First-principles data

compound & space group & case & theory & remark & result \\
\hline
niobium(IV) oxide(20$\bar{1}$) surface & C2/m & O-terminated, with Nb and O beneath & r2SCAN & - & specific surface energy 1.57 J/m² \\
La$_2$BaO$_4$ & Fd$\bar{3}$m & H interstitial, in the growth limit that most favours this defect & r2SCAN with HSE06 band edges & - & defect formation energy ΔH$_D$,q (q = +1, E$_F$ = E$_V$) -1.73 eV; defect formation energy ΔH$_D$,q (q = -1, E$_F$ = E$_V$) 5.01 eV \\
tetradymite-type Sb$_2$Te$_2$Se & - & N replacing Se, in the growth limit that most favours this defect & r2SCAN+rVV10 with HSE06 band edges & - & defect formation energy ΔH$_D$,q (q = 0, E$_F$ = E$_V$) 2.89 eV; defect formation energy ΔH$_D$,q (q = -1, E$_F$ = E$_V$) 2.89 eV \\
anglesite (PbSO4) & Pnma & (210) surface, ending in O over O and PbSO2, from the bulk band edges & HSE06 & - & E$_{vac}$ − E$_{VBM}$ 8.46 eV \\
monoclinic zirconium oxide & P2$_1$/c & pair made of C replacing O and a F interstitial & r2SCAN & C_O–F_i(-1) can rearrange into a lower defect; the host may rearrange around C_O–F_i(-1); C_O–F_i can rearrange into a lower defect; F_i can rearrange into a lower defect & binding energy (positive = bound) for $\mathrm{C_{O}}^{0}$ + $\mathrm{F_{i}}^{-1}$ -> ($\mathrm{C_{O}}$–$\mathrm{F_{i}}$)$^{-1}$ 1.42 eV \\
strontium titanium oxide & R$\bar{3}$c & Ti-on-Sr antisite & r2SCAN with HSE06 band edges & further charges may be stable; By its imaginary polar vibration the perfect crystal would distort at 0 K, and these numbers are for the undistorted form & number of singly occupied orbitals in the +2 charge state 0.00; number of singly occupied orbitals in the +1 charge state 1 \\
SnGeTe$_2$(100) surface & Pnma & terminated by 2 Te, with Sn beneath & r2SCAN+rVV10 & - & specific surface energy 0.37 J/m² \\
ZrAc$_2$Cs$_2$Se$_6$ & C2/m & Hf replacing Ac & r2SCAN+rVV10 with HSE06 band edges & further charges may be stable & (0/+1) donor level above the valence band 2.32 eV; (0/+1) donor level below the conduction band 0.36 eV \\
InPtHo(10$\bar{1}$0) surface & P$\bar{6}$2m & Ho-terminated, with Pt beneath & r2SCAN & - & isotropic surface stress f (tensile positive) 1.1 N/m \\
bixbyite indium sesquioxide & Ia$\bar{3}$ & interstitial Ru ($\mathrm{Ru_{i}}$) diffusion, doubly positive & r2SCAN & At the highest saddle the closed shell isn't the lowest electronic state; If the spin changes on the way, to 2 unpaired electrons, the barrier in r2SCAN could be as low as 2.16 eV & migration energy (E$_m$) for three-dimensional transport 2.80 eV \\
alpha-MnSe & Fm-3m & - & r2SCAN & - & NN Mn–Se separation 2.71 Å \\
wurtzite BeO & P63mc & B on Be's site next to Li on Be's site & HSE06 & - & magnetic moment (q = +1) 1 μB; magnetic moment (q = 0) 0 μB; magnetic moment (q = -2) 0 μB \\
IrUSi$_3$(100) surface & I4mm & IrUSi3-terminated, with IrUSi3 beneath & r2SCAN & - & specific surface energy 1.43 J/m² \\
CdHg$_2$MgTe$_4$ & I$\bar{4}$2m & Li replacing Hg & r2SCAN+rVV10 with HSE06 band edges & - & (-1/0) acceptor level above the valence band 0.03 eV; (-1/0) acceptor level below the conduction band 1.08 eV \\
TiSi$_2$O$_6$ & C2/c & vacancy on the Si sublattice & r2SCAN with HSE06 band edges & - & number of singly occupied orbitals in the -4 charge state 0.00 \\
Pt$_{11}$Zr$_9$(101) surface & I4/m & terminated by half a plane of Pt, with Pt and Zr beneath & r2SCAN & - & outward relaxation of surface Pt atoms relative to the slab center -0.80 Å \\
GaInNiF$_6$(11$\bar{2}$2) surface & P312 & F-terminated, with NiInGaF$_4$ beneath & r2SCAN+U & - & E − E$_{VBM}$ of occupied surface states 0.12 eV; unoccupied surface-state depth (E$_c$ − E$_{ss}$) 0.53 eV; isotropic surface stress f (tensile positive) 0.1 N/m \\
ilmenite-type SnTiO$_3$ & R$\bar{3}$ & Eu replacing Sn & r2SCAN+rVV10 with HSE06 band edges & - & number of singly occupied orbitals in the +1 charge state 6; number of singly occupied orbitals in the 0 charge state 7 \\
HgCu$_2$SiTe$_2$Se$_2$(001) surface & C2 & terminated by half a plane of Hg, with Te beneath & r2SCAN+rVV10 & - & isotropic surface stress f (tensile positive) 0.3 N/m \\
kravtsovite (Ag$_2$PdS) & - & (001)-oriented surface, terminated by half a plane of Pd, with Ag$_2$S beneath & r2SCAN & - & outward relaxation of surface Pd atoms relative to the slab center -0.35 Å \\
rock-salt lutetium monoselenide(100) surface & - & LuSe-terminated, with LuSe beneath & r2SCAN & - & specific surface energy 0.42 J/m² \\
silicon(IV) sulfide(100) surface & P2$_1$/c & S-terminated, with S and Si beneath & r2SCAN+rVV10 & - & cleavage energy 14.7 meV Å⁻²; isotropic surface stress f (tensile positive) 0.0 N/m \\
tetragonal barium titanium oxide & - & vacancy on the O sublattice, at (0.5, 0.5, 0.04) on the 1b Wyckoff position & r2SCAN with HSE06 band edges & further charges may be stable; By its imaginary polar vibration the perfect crystal would distort at 0 K, and these numbers are for the undistorted form & emission linewidth at 300 K for hole capture by the +1 charge state 0.55 eV \\
Zn2OS & I-42d & interstitial H, in the growth that favours it most & r2SCAN with HSE06 band edges & further charges may be stable & defect formation energy at mid-gap 0.83 eV \\